Calculated properties

ordered Hf0.2Zr0.8C [I4/mmm] / DFT-r2SCAN / states at Fermi level with spin-orbit coupling 0.13 per eV per atom / cohesive energy with spin-orbit coupling 7.66 eV/atom
Ag2HgSnTe2Se2 [Fmm2] / r2SCAN+rVV10 / states at Fermi level with spin-orbit coupling 0.015 per eV per atom
Cu2CdGeTe3Se [Cm] / r2SCAN+rVV10 / states at Fermi level with spin-orbit coupling 0.006 per eV per atom
B2 tin(II) telluride / r2SCAN+rVV10 / states at Fermi level with spin-orbit coupling 0.75 per eV per atom